Computed values

According to SevenNet-l3i5+D3(BJ) (machine-learned potential), MgSn$_{5}$O$_{6}$ (space group Pmm2, orthorhombic) has a lowest q = 0 optical phonon frequency ν$_{opt}$ (minus sign if imaginary) of 48.83 cm⁻¹.

At the SevenNet-0 (machine-learned potential) level, FePtGa$_{2}$ (space group P4/mmm, tetragonal) shows a lowest q = 0 optical phonon frequency ν$_{opt}$ (minus sign if imaginary) of 77.12 cm⁻¹.

At the EAM (force field) level, FePtNi$_{2}$ (space group Pmmm, orthorhombic) shows a lowest q = 0 optical phonon frequency ν$_{opt}$ (minus sign if imaginary) of 71.43 cm⁻¹.

At the MEAM (force field) level, Fe$_{3}$Co$_{2}$Ni (space group P-3m1, trigonal) shows a lowest q = 0 optical phonon frequency ν$_{opt}$ (minus sign if imaginary) of 149.9 cm⁻¹.

At the PET-OMat-S (machine-learned potential) level, Fe$_{5}$Co$_{4}$Ni (space group P4/mmm, tetragonal) shows a lowest q = 0 optical phonon frequency ν$_{opt}$ (minus sign if imaginary) of 86.31 cm⁻¹.

According to r2SCAN+rVV10, Ba4HgCdSn2 (space group R-3m) has a lowest q = 0 optical phonon frequency ν$_{opt}$ (minus sign if imaginary) of 32.99 cm⁻¹.

According to PET-MAD-S 1.6 (machine-learned potential), GaAlNP (space group R3m) has a lowest q = 0 optical phonon frequency ν$_{opt}$ (minus sign if imaginary) of 98.80 cm⁻¹.

According to PET-OMAD-S (machine-learned potential), In$_{2}$PSb (space group P3m1, trigonal) has a lowest q = 0 optical phonon frequency ν$_{opt}$ (minus sign if imaginary) of 37.03 cm⁻¹.

At the PET-OMat-S (machine-learned potential) level, V2CO (space group R-3m) shows a lowest q = 0 optical phonon frequency ν$_{opt}$ (minus sign if imaginary) of 181.3 cm⁻¹.

At the DFT-LDA level, SnZnSe2 (space group R3m) shows a lowest q = 0 optical phonon frequency ν$_{opt}$ (minus sign if imaginary) of 38.43 cm⁻¹.

According to PBE+D3(BJ), InGaS$_{2}$ (space group P3m1, trigonal) has a lowest q = 0 optical phonon frequency ν$_{opt}$ (minus sign if imaginary) of 21.76 cm⁻¹.

According to PET-OMat-S (machine-learned potential), HfZr$_{5}$N$_{6}$ (space group C2/m, monoclinic) has a lowest q = 0 optical phonon frequency ν$_{opt}$ (minus sign if imaginary) of 109.2 cm⁻¹.

According to SevenNet-l3i5 (machine-learned potential), GeSb$_{2}$Se$_{2}$Te$_{2}$ (space group R-3m, rhombohedral) has a lowest q = 0 optical phonon frequency ν$_{opt}$ (minus sign if imaginary) of -79.08 cm⁻¹.

At the PET-OMAD-S+D3(BJ) (machine-learned potential) level, ScNbSi2 (space group Pmn21) shows a lowest q = 0 optical phonon frequency ν$_{opt}$ (minus sign if imaginary) of 149.4 cm⁻¹.

At the PET-MAD-S 1.6+D3(BJ) (machine-learned potential) level, Sn$_{2}$SSe$_{3}$ (space group C2/m, monoclinic) shows a lowest q = 0 optical phonon frequency ν$_{opt}$ (minus sign if imaginary) of 37.64 cm⁻¹.

At the PET-OMat-S (machine-learned potential) level, MoSiC$_{2}$ (space group P6$_{3}$mc, hexagonal) shows a lowest q = 0 optical phonon frequency ν$_{opt}$ (minus sign if imaginary) of 74.98 cm⁻¹.

According to PET-OMat-S (machine-learned potential), Fe4Ni (space group I4/m) has a lowest q = 0 optical phonon frequency ν$_{opt}$ (minus sign if imaginary) of 188.2 cm⁻¹.

According to MACE-MPA-0 (machine-learned potential), NbCoPb (space group F-43m, cubic) has a lowest q = 0 optical phonon frequency ν$_{opt}$ (minus sign if imaginary) of 176.4 cm⁻¹.

At the SevenNet-l3i5 (machine-learned potential) level, NbMoN2 (space group P-6m2) shows a lowest q = 0 optical phonon frequency ν$_{opt}$ (minus sign if imaginary) of 113.8 cm⁻¹.

At the PET-OMAD-S (machine-learned potential) level, Au2CuSn3 (space group P-3m1) shows a lowest q = 0 optical phonon frequency ν$_{opt}$ (minus sign if imaginary) of 32.79 cm⁻¹.

At the SevenNet-0 (machine-learned potential) level, NbWSi$_{4}$ (space group Cmmm, orthorhombic) shows a lowest q = 0 optical phonon frequency ν$_{opt}$ (minus sign if imaginary) of 91.15 cm⁻¹.

At the PET-OMAD-S (machine-learned potential) level, SnGeSi$_{4}$ (space group Imm2, orthorhombic) shows a lowest q = 0 optical phonon frequency ν$_{opt}$ (minus sign if imaginary) of 70.29 cm⁻¹.

According to GGA-PBEsol, PtCuGaAs (space group P3m1, trigonal) has a lowest q = 0 optical phonon frequency ν$_{opt}$ (minus sign if imaginary) of 88.23 cm⁻¹.

According to MACE-MPA-0 (machine-learned potential), TaWGe$_{2}$Si$_{2}$ (space group C2/m, monoclinic) has a lowest q = 0 optical phonon frequency ν$_{opt}$ (minus sign if imaginary) of 117.1 cm⁻¹.

According to PET-MAD-S 1.6 (machine-learned potential), W$_{2}$MoSi$_{6}$ (space group C2/m, monoclinic) has a lowest q = 0 optical phonon frequency ν$_{opt}$ (minus sign if imaginary) of 166.4 cm⁻¹.

According to PET-OMat-S (machine-learned potential), Nb$_{4}$V$_{2}$C$_{3}$N$_{3}$ (space group C2/m, monoclinic) has a lowest q = 0 optical phonon frequency ν$_{opt}$ (minus sign if imaginary) of 86.68 cm⁻¹.

According to Stillinger-Weber (force field), Cd3HgZnTe5 (space group Cm) has a lowest q = 0 optical phonon frequency ν$_{opt}$ (minus sign if imaginary) of 46.60 cm⁻¹.

At the PET-OMat-S (machine-learned potential) level, TaNbP$_{2}$ (space group Cm, monoclinic) shows a lowest q = 0 optical phonon frequency ν$_{opt}$ (minus sign if imaginary) of 133.4 cm⁻¹.

According to PET-OMat-S (machine-learned potential), Ta$_{2}$WMoSi$_{8}$ (space group Cmm2, orthorhombic) has a lowest q = 0 optical phonon frequency ν$_{opt}$ (minus sign if imaginary) of 97.74 cm⁻¹.

At the PET-OMat-S (machine-learned potential) level, Ag$_{2}$InSn (space group P2$_{1}$/m, monoclinic) (remark: doubtful: it relaxed to a cell whose proportions differ from the given one's by over 8%) shows a lowest q = 0 optical phonon frequency ν$_{opt}$ (minus sign if imaginary) of 32.87 cm⁻¹.

At the PET-OMAD-S (machine-learned potential) level, KInS$_{2}$ (space group I-42d, tetragonal) shows a lowest q = 0 optical phonon frequency ν$_{opt}$ (minus sign if imaginary) of 58.09 cm⁻¹.

According to PET-OMAD-S (machine-learned potential), CdGeN2 (space group P3m1) has a lowest q = 0 optical phonon frequency ν$_{opt}$ (minus sign if imaginary) of 85.77 cm⁻¹.